First-principles data

According to PBEsol, GaSc₂N₃ in Cmcm (Cmcm ordering, 67% unlike pairs) has a volume of 12 Å³ per atom. According to HSE06, strontium thioaluminate in I422 has a volume of 24 Å³ per atom.